Calculated properties

- Cs2Pu2F7 [Cmmm]: r2SCAN+U saturation magnetic polarisation J_s 0.54 T, P(E_F) 97 %
- Y₆MnTe₂ [P-62m]: r2SCAN+rVV10 saturation magnetic polarisation J_s 0.029 T, P(E_F) 16 %
- Na₃GdAt₆ [C2]: r2SCAN+rVV10 saturation magnetic polarisation J_s 0.20 T
- PbYb2AlF9 [P-1]: r²SCAN saturation magnetic polarisation J_s 0.041 T, P(E_F) -66 %
- RhPt₃ [I4/mmm]: r²SCAN saturation magnetic polarisation J_s 0.40 T, P(E_F) 7 %
- LiAg₃Ru₂O₆ [C2/m]: r²SCAN saturation magnetic polarisation J_s 0.32 T, P(E_F) -100 %
- Ni₃Cr₂V(PO₄)₆ [R3]: r2SCAN+U saturation magnetic polarisation J_s 0.084 T, P(E_F) 100 %
- ZnNi₂O₄ [P1]: r2SCAN+U saturation magnetic polarisation J_s 0.23 T
- Cs4RbF6 [R-3c]: r²SCAN saturation magnetic polarisation J_s 0.042 T
- HfRhPt6 [P4/mmm]: r²SCAN saturation magnetic polarisation J_s 0.18 T, P(E_F) -32 %
- V₂FeNi₅ [Pbam]: r²SCAN saturation magnetic polarisation J_s 0.034 T, P(E_F) 92 %
- PuMgRuRh [F-43m]: r²SCAN saturation magnetic polarisation J_s 0.71 T, P(E_F) 74 %
- Mn₄CuZnC₂ [P-6m2]: r²SCAN saturation magnetic polarisation J_s 1.35 T, P(E_F) -43 %
- LiPuZrSe₄ [Imma]: r2SCAN+rVV10 saturation magnetic polarisation J_s 0.31 T, P(E_F) 88 %
- CrAl₇ [Fm-3m]: r²SCAN saturation magnetic polarisation J_s 0.33 T, P(E_F) 12 %
- Ag₂TcF₆ [P4₂/mnm]: r²SCAN saturation magnetic polarisation J_s 0.24 T
- Ta₆VAl [Pm-3]: r²SCAN saturation magnetic polarisation J_s 0.11 T, P(E_F) -17 %
- KCuAm2S4 [Cmcm]: r²SCAN saturation magnetic polarisation J_s 0.73 T, P(E_F) 100 %
- YCrTiO6 [Cc]: r2SCAN+U saturation magnetic polarisation J_s 0.11 T
- Y₈MnIn₃ [P6₃mc]: r²SCAN saturation magnetic polarisation J_s 0.072 T, P(E_F) -78 %
- Na₆Ni₃MnSb₂O₁₂ [P2]: r2SCAN+U saturation magnetic polarisation J_s 0.13 T
- Na₂TiF₅ [P2₁/c]: r2SCAN+U saturation magnetic polarisation J_s 0.11 T
- K₄NaCe₃Se₈ [R-3m]: r2SCAN+rVV10 saturation magnetic polarisation J_s 0.024 T, P(E_F) 100 %
- Hf₂VFe₃ [R-3m]: r²SCAN saturation magnetic polarisation J_s 0.51 T, P(E_F) 24 %
- MgTi₄Co₅ [P4/mmm]: r²SCAN saturation magnetic polarisation J_s 0.28 T, P(E_F) 52 %
- Y₆SbO₁₂ [R-3]: r²SCAN saturation magnetic polarisation J_s 0.045 T, P(E_F) -100 %
- Mn6O5F7 [P1]: r2SCAN+U saturation magnetic polarisation J_s 1.45 T, P(E_F) 100 %
- TiMnGa₂ [P4/mmm]: r²SCAN saturation magnetic polarisation J_s 0.65 T, P(E_F) -29 %
- Y₂Fe₅Si₄ [Fmmm]: r²SCAN saturation magnetic polarisation J_s 0.17 T, P(E_F) 10 %
- YbCuW₂O₈ [P2/c]: r²SCAN saturation magnetic polarisation J_s 0.080 T, P(E_F) -100 %
- Mn₂Fe [P-62m]: r²SCAN saturation magnetic polarisation J_s 2.82 T, P(E_F) -13 %
- CaY₂Pt [Cmcm]: r²SCAN saturation magnetic polarisation J_s 0.11 T, P(E_F) -1 %